Computed values

formula & space group & case & theory & remark & electron affinity (semilocal DFT) [eV] & ionization potential (semilocal DFT) [eV] \\
\hline
Li3PS4 & I-42m & (101) surface & r2SCAN+rVV10 & about 1.1 eV more on a face of like energy & 2.88 & 6.14 \\
MgZn$_{2}$S$_{3}$ & Cmc2$_{1}$ & (100) surface plane & r2SCAN+rVV10 & - & 3.42 & 6.67 \\
Hg2CdS3 & Cc & (010) surface & r2SCAN+rVV10 & - & 5.69 & 6.02 \\
In$_{3}$AsTe$_{3}$ & Cm & (010) surface plane & r2SCAN+rVV10 & - & 4.83 & 4.94 \\
TlAlTe2 & I4/mcm & (110) surface & r2SCAN+rVV10 & about 1.1 eV more on a face of like energy & 3.69 & 4.57 \\
bismite (Bi$_{2}$O$_{3}$) & - & (010) surface plane & r2SCAN+rVV10 & - & 2.45 & 5.16 \\
RhAs$_{2}$ & P2$_{1}$/c & (100) surface plane & r2SCAN+rVV10 & - & 4.72 & 5.13 \\
Al8SbAs7 & F-43m & (110) surface & r2SCAN+rVV10 & - & 4.07 & 5.40 \\